Calculated properties

gaseous Cu(nacnac)(OH2), name: aqua(N,N'-dimethyl-2,4-pentanediiminato)copper | r²SCAN-D4//ωB97X-D3(BJ) (remark: not checked against measurements) | vertical ionization energy: 6.05 eV
gaseous W(CO)5(thf), name: pentacarbonyl(tetrahydrofuran)tungsten | B2GP-PLYP-D3(BJ)//ωB97X-D3(BJ) (remark: not checked against measurements) | vertical ionization energy: 7.53 eV | adiabatic ionization energy: 7.34 eV | vertical electron affinity: 0.33 eV | adiabatic electron affinity (the anion is in loosely held pieces): 1.00 eV | anion vertical detachment energy (the anion is in loosely held pieces): 2.40 eV
gaseous GeCl2(SMe2), name: dichloro(dimethyl sulfide)germanium | CCSD(T)//ωB97X-D3(BJ) (remark: not checked against measurements) | vertical ionization energy: 9.02 eV | adiabatic ionization energy: 8.41 eV | adiabatic electron affinity (the anion is in loosely held pieces): 1.01 eV | anion vertical detachment energy (the anion is in loosely held pieces): 1.96 eV
gaseous LaEt3, name: triethyllanthanum | PBE0-D3(BJ)//ωB97X-D3(BJ) (remark: not checked against measurements) | vertical ionization energy: 7.16 eV | adiabatic ionization energy: 6.49 eV | adiabatic electron affinity: 0.18 eV | anion vertical detachment energy: 0.60 eV